Simulation summary

According to r2SCAN+rVV10, Mo3Ir3Pd (space group P63/m) has a magnetization M of 0.00 Bohr magnetons per atom.

At the DFT-HSE06 level, Nd2Si2O7 (space group P-1) shows an εs of 12.9.